Calculated properties

Co3CuAl4 (space group P3m1), on the lattice of Co3CuIn4
functional: r2SCAN+rVV10
remark: doubtful: a control may not isolate what it is meant to, or may not be quite as described
density of states within about 0.2 eV of the Fermi level: 0.543 states/eV per atom
spin polarisation near the Fermi level: -45.92 %
largest spin moment on one atom: 1.945 μB

AuIn2SnBi (space group #156), (0001) plane strained biaxially by -1.5%
functional: HSE12s
density of states within about 0.2 eV of the Fermi level: 0.422 states/eV per atom

Ba2Zn2GeSn (space group #187), +1.5% axial strain in the [0001] direction
functional: HSE06
density of states within about 0.2 eV of the Fermi level: 0.185 states/eV per atom

Ti2Bi (space group I4/mmm)
functional: AM05
density of states within about 0.2 eV of the Fermi level: 1.233 states/eV per atom

Ba2FePbO6 (space group #225), external pressure of 3 GPa
functional: HSE06
remark: not the ground state
density of states within about 0.2 eV of the Fermi level: 0.091 states/eV per atom
spin polarisation near the Fermi level: 100 %
largest spin moment on one atom: 3.640 μB

Nb2Se3 (space group #11), +1.5% [001]/[010] shear strain
functional: GFN1-xTB (tight binding)
density of states within about 0.2 eV of the Fermi level: 0.996 states/eV per atom
energy relative to the unstrained cell: 0.437 meV/atom
shear stress: 0.520 GPa

Cr3Al2C2 (space group #65), fixed Cr3Al2B2 cell
functional: r2SCAN
density of states within about 0.2 eV of the Fermi level: 0.476 states/eV per atom
spin polarisation near the Fermi level: -16.75 %
largest spin moment on one atom: 2.360 μB

Ta4Nb3W (space group #123)
functional: r2SCAN
density of states within about 0.2 eV of the Fermi level: 1.221 states/eV per atom